Computed values

With HSE06 hybrid DFT, we obtain for the point defect Cd_Hg (site 2 of 2) in Hg3Zn2Te5 [C2] (1/9 substitution) (remark: doubtful: it includes the strain energy of another functional's geometry) an energy of substitution of -0.61 eV.
Calculations on the point defect Ni_Fe in Fe3Al2Ge [P6_3/mmc] (1/18 substitution) with r2SCAN+rVV10 (remark: doubtful: it includes the strain energy of another functional's geometry) yield an energy of substitution of -0.25 eV.
Calculations on the point defect S_O (5-fold site) in Mg6ZrO8 [Fm-3m] (1/32 substitution) with HSE06 hybrid DFT yield an energy of substitution of 3.63 eV.
With HSE06 hybrid DFT, we obtain for the point defect Nb_W in WMn2Si [Fm-3m] (1/8 substitution) an energy of substitution of -0.20 eV.
Calculations on the point defect Hg_Ga in SrPtGa [P6_3/mmc] (1/8 substitution) with HSE06 hybrid DFT yield an energy of substitution of 0.51 eV.
With r2SCAN+rVV10, we obtain for the point defect Ga_Fe in L12 Ni3Fe (1/8 substitution) an energy of substitution of -0.60 eV.
With r2SCAN meta-GGA, we obtain for Ta substituting for Nb in cubic perovskite BaNbO3 [Pm-3m] (1 in 8) an energy of substitution of -0.29 eV.
Calculations on Zn substituting for Ga (site 1 of 2) in InCu3Ga4O8 [Pmm2] (1 in 8) with MACE-MPA-0 (machine-learned potential) yield an energy of substitution of 1.24 eV.
Calculations on the point defect Nb_Si (6-fold site) in benitoite-type BaSi4O9 (1/8 substitution) with DFT (PBEsol) yield an energy of substitution of 1.48 eV.
With PET-OMAD-S (machine-learned potential), we obtain for the point defect Si_As in B4PAsSb2 [Pmm2] (1/8 substitution) an energy of substitution of 0.19 eV.
With r2SCAN+D3(BJ)+SOC, we obtain for the point defect Bi_Te (site 3 of 8) in HfZr2PtTe8 [P3m1] (1/32 substitution) (remark: doubtful: it includes the strain energy of another functional's geometry) an energy of substitution of 1.59 eV.
With r2SCAN+rVV10, we obtain for the point defect I_Se (3-fold site) in As2SSe2 [C2/m] (1/12 substitution) (remark: doubtful: it includes the strain energy of another functional's geometry) an energy of substitution of 0.22 eV.
With HSE06 hybrid DFT, we obtain for the point defect F_O (site 1 of 2) in Na5InO4 [Pmmn] (1/16 substitution) (remark: doubtful: it includes the strain energy of another functional's geometry) an energy of substitution of -0.42 eV.
With r2SCAN meta-GGA, we obtain for the point defect Ir_Al in wurtzite AlN [P6_3mc] (1/24 substitution) an energy of substitution of 7.74 eV.
With DFT-LDA, we obtain for the point defect Pt_Cu in Heusler TiCu2Al (1/16 substitution) (remark: doubtful: it includes the strain energy of another functional's geometry) an energy of substitution of -1.61 eV.
With MACE-MPA-0 (machine-learned potential), we obtain for the point defect Ni_Cu in CaCuSn [P4/nmm] (1/8 substitution) an energy of substitution of -0.03 eV.
With MACE-MPA-0+D3(BJ) (machine-learned potential), we obtain for the point defect Ge_Sb (site 2 of 4) in Sb4SeTe5 [R3m] (1/16 substitution) an energy of substitution of 0.09 eV.
With DFT-LDA, we obtain for Hg substituting for Ag in AgAlSiSe4 [I-4] (1 in 5) (remark: doubtful: it includes the strain energy of another functional's geometry) an energy of substitution of 1.26 eV.
Calculations on the point defect Cd_Al in PtAuAl4 [P4/mmm] (1/16 substitution) with PET-MAD-S 1.6 (machine-learned potential) yield an energy of substitution of 1.22 eV.
With DFT-LDA, we obtain for S substituting for Te (site 1 of 2) in Cd5Se3Te2 [Cm] (1 in 6) (remark: doubtful: it includes the strain energy of another functional's geometry) an energy of substitution of -0.70 eV.
Calculations on the point defect Se_Te in Pd2BiTe3 [P-3m1] (1/18 substitution) with r2SCAN+SOC (remark: doubtful: it includes the strain energy of another functional's geometry) yield an energy of substitution of 0.06 eV.
With r2SCAN meta-GGA, we obtain for Ge substituting for In (11-fold site) in CaPtIn5 [P4/mmm] (1 in 20) an energy of substitution of 0.61 eV.
With rVV10, we obtain for the point defect Zn_N in pyrite PtN2 (1/16 substitution) (remark: doubtful: it includes the strain energy of another functional's geometry) an energy of substitution of 4.18 eV.
With DFT-LDA, we obtain for Na substituting for Mo in Mo [Im-3m] (1 in 32) (remark: doubtful: it includes the strain energy of another functional's geometry) an energy of substitution of 2.92 eV.
With DFT (PBEsol), we obtain for the point defect Cr_Mn in CrB-type MnB (1/12 substitution) an energy of substitution of 0.17 eV.
Calculations on the point defect Se_P in B2PAs [Cm] (biaxially strained by +1.2% in the (10-10) plane ({211} in cubic notation), substituted fraction 1/9) with WC (remark: doubtful: it includes the strain energy of another functional's geometry) yield an energy of substitution of 2.09 eV.
Calculations on Au substituting for Rh (site 1 of 3) in Sr2Rh4CuSb3 [C222] (1 in 12) with DFT (PBEsol) yield an energy of substitution of 0.85 eV.
With optB88-vdW, we obtain for the point defect S_O (site 2 of 3) in NaGeSbO5 [C2/c] (1/20 substitution) (remark: doubtful: it includes the strain energy of another functional's geometry) an energy of substitution of 2.97 eV.
With r2SCAN meta-GGA, we obtain for the point defect Te_Cl (site 2 of 2) in Fr2AsCl5 [I4mm] (1/20 substitution) an energy of substitution of 2.82 eV.
Calculations on the point defect Sn_Pb in pyrite-type PbO2 (1/16 substitution) with PET-OMat-S+D3(BJ) (machine-learned potential) yield an energy of substitution of -2.31 eV.
Calculations on the point defect Pd_Sn in chalcopyrite CdSnP2 [I-42d] (1/8 substitution) with r2SCAN+rVV10 yield an energy of substitution of 1.64 eV.
With DFT (PBEsol), we obtain for Fe substituting for V in VIr3 [Pm-3m] (1 in 8) an energy of substitution of 1.68 eV.